DFT results

We ran PBEsol with a finer k-mesh on r2SCAN+rVV10 geometries on a shorted Hf0.5Zr0.5O2-based FeCAP (Pca21 phase, (111) orientation) with Ir(111) electrodes (6 cation planes thick, ordered alloy, fcc Ir strained to fit the film, abrupt single-domain model, polarization counted from cubic fluorite, with 1/2 O removed for each outermost cation at its top interface, at the bottom electrode) (remark: the same calculation in r2SCAN+rVV10 missed its lab check; includes any change in the interface's bonding) and found that its change in the electron barrier on polarization switching (pointing away from the electrode minus toward it) is -0.17 eV. When the short-circuited Ru(0001)/Pca2_1-HfO2(111)/Ru(0001) heterostructure (6 cation planes thick, hcp Ru strained to fit the film, abrupt single-domain model, polarization counted from cubic fluorite, with 1/2 N added for each outermost cation at its top interface, at the top electrode) is calculated with r2SCAN+rVV10 (remark: this method missed its lab check; includes any change in the interface's bonding), the change in the electron barrier on polarization switching (pointing away from the electrode minus toward it) is -0.02 eV and the effective screening length is -0.003 Å. We ran PBEsol on r2SCAN+rVV10 geometries on the short-circuited W(110)/Pca2_1-Hf0.5Zr0.5O2(001)/W(110) heterostructure (8 cation planes thick, ordered alloy, bcc W strained to fit the film, abrupt single-domain model, polarization counted from cubic fluorite, with 1 O removed for each outermost cation at its top interface, at the bottom electrode) (remark: the same calculation in r2SCAN+rVV10 missed its lab check; includes any change in the interface's bonding) and found that its change in the electron barrier on polarization switching (pointing away from the electrode minus toward it) is -0.64 eV. When the short-circuited Mo(110)/Pca2_1-Hf0.5Zr0.5O2(001)/Mo(110) heterostructure (8 cation planes thick, ordered alloy, bcc Mo strained to fit the film, abrupt single-domain model, polarization counted from cubic fluorite, with 1/2 O added and 1/2 H added for each outermost cation at its top interface, at the bottom electrode) is calculated with r2SCAN+rVV10 (remark: this method missed its lab check; includes any change in the interface's bonding), the change in the electron barrier on polarization switching (pointing away from the electrode minus toward it) is 0.08 eV and the effective screening length is 0.007 Å. When (001)-oriented polar orthorhombic Hf0.5Zr0.5O2 (space group Pca2_1) between short-circuited titanium-terminated TiN(111) electrodes (8 cation planes thick, ordered alloy, rock-salt TiN strained to fit the film, abrupt single-domain model, polarization counted from cubic fluorite, with 1/2 F added for each outermost cation at its top interface, at the top electrode) is calculated with r2SCAN+rVV10 (remark: this method missed its lab check; sensitive to spin; includes any change in the interface's bonding), the change in the electron barrier on polarization switching (pointing away from the electrode minus toward it) is -0.14 eV and the effective screening length is -0.012 Å. We ran TASK on r2SCAN+rVV10 geometries on the short-circuited Ru(0001)/Pca2_1-ZrO2(111)/Ru(0001) heterostructure (6 cation planes thick, hcp Ru strained to fit the film, abrupt single-domain model, polarization counted from cubic fluorite, with 1 O removed for each outermost cation at its top interface, at the top electrode) (remark: the same calculation in r2SCAN+rVV10 missed its lab check; includes any change in the interface's bonding) and found that its change in the electron barrier on polarization switching (pointing away from the electrode minus toward it) is 0.30 eV. We ran r2SCAN+rVV10 on the Mo(110)/w-Al0.67Sc0.33N(0001)/Mo(110) capacitor in short circuit (8 cation planes thick, ordered alloy with zigzag chains of the rarer cation, bcc Mo strained to fit the film, abrupt single-domain model, with Ta in place of the metal of the electrode's first plane at its top interface, at the top electrode) (remark: this method missed its lab check; includes any change in the interface's bonding) and found that its change in the electron barrier on polarization switching (pointing away from the electrode minus toward it) is -0.72 eV and its effective screening length is -0.029 Å. We ran PBEsol on r2SCAN+rVV10 geometries on (001)-oriented polar orthorhombic Hf0.5Zr0.5O2 (space group Pca2_1) between short-circuited oxygen-terminated RuO2(100) electrodes (8 cation planes thick, ordered alloy, rutile RuO2 strained to fit the film, abrupt single-domain model, polarization counted from cubic fluorite, with 1/2 O added and 1/2 H added for each outermost cation at its top interface, at the bottom electrode) (remark: the same calculation in r2SCAN+rVV10 missed its lab check; sensitive to spin; includes any change in the interface's bonding) and found that its change in the electron barrier on polarization switching (pointing away from the electrode minus toward it) is 1.39 eV.